DFT results

With RPBE + dilute-defect thermodynamics, we obtain for the scandium vacancy (V_Sc) in scandium trialuminide [Pm3̄m, No. 221] (remark: not checked against measurements) a low-temperature effective formation energy at exact stoichiometry of 1.06 eV.